Computed values

BeZnS2 (I-42d, #122), B substituting for Zn, 1-in-8 replacement
functional: MS-B86bl
remark: doubtful: it includes the strain energy of another functional's geometry
energy of substitution: 3.76 eV

BaMg2Sb2 (C2/c), Se substituting for Sb, 1 in 16
functional: GAM
remark: doubtful: it includes the strain energy of another functional's geometry
energy of substitution: -0.75 eV

WC-type RuB, Mo substituting for Ru, 1-in-18 replacement
functional: HSE
energy of substitution: 0.97 eV

TaS2 (R-3m), Sb substituting for Ta, 1 in 8
functional: HSE06+D3(BJ)
energy of substitution: 3.91 eV

Pb2Sn2Se3Te (Pmmm, #47), Ga substituting for Sn, 1-in-8 replacement
functional: MACE-MPA-0 (machine-learned potential)
energy of substitution: 0.24 eV

CdZn6O7 (Imm2, #44), Al substituting for Zn (site 3 of 3), 1-in-12 replacement
functional: MACE-MPA-0 (machine-learned potential)
energy of substitution: -3.27 eV

BaZrGeO5 (C2/c, #15), Bi substituting for Ge, 1-in-4 replacement
functional: MACE-MPA-0 (machine-learned potential)
energy of substitution: 3.05 eV

Pb5Sn3S4Se4 (Pmm2, #25), In substituting for Sn (site 3 of 3), 1-in-6 replacement
functional: DFT-LDA
remark: doubtful: it includes the strain energy of another functional's geometry
energy of substitution: -0.05 eV